Simulation summary

Formula	Symmetry	System	Functional	Result
trigonal Cr4ZrSe8	P-3m1, trigonal	(0001) biaxial strain, ε∥ = +2.25%, ε⊥ = 0	OFR2	electronic density of states near the Fermi level (within about 0.4 eV) 0.356 states/eV per atom; spin polarization near EF 60.97 %; max. atomic spin moment ms 2.943 Bohr magnetons
orthorhombic UTcC2	Pnma, orthorhombic	+1.5% shear, axes [001] and [100]	HSE12	electronic density of states near the Fermi level (within about 0.4 eV) 0.559 states/eV per atom
tetragonal Rb3NiO2	P4_2/mnm, tetragonal	uniaxial [110] strain of +2.25%, laterally clamped	DFT-PBEsol	electronic density of states near the Fermi level (within about 0.4 eV) 0.470 states/eV per atom; spin polarization near EF -98.00 %; max. atomic spin moment ms 0.756 Bohr magnetons; ΔE vs. the undeformed cell 2.314 meV/atom; stress along the uniaxial loading direction (positive for tension) 1.433 GPa
monoclinic Hf4Ni4BiSb3	P2_1/m, monoclinic	-	rVV10	electronic density of states near the Fermi level (within about 0.4 eV) 0.649 states/eV per atom; Γ-point frequency of the computational cell's topmost phonon branch 267.7 cm^-1; total energy with respect to the Fmm2-ordered phase -0.470 meV/atom